{"compound": "Mn3Fe3GaSi", "space_group": "R3m", "system": "+1.5% uniaxial strain along [0001], other dimensions held", "method": "MACE-MPA-0 (machine-learned potential)", "E_strain [meV atom⁻¹]": 2.581, "axial stress under uniaxial loading (tensile positive) [GPa]": 4.627}
{"compound": "FeNiGe2", "space_group": "Pmc21", "method": "rSCAN", "remark": "doubtful: it includes the strain energy of another functional's geometry", "ΔH_f [eV per atom]": -0.08}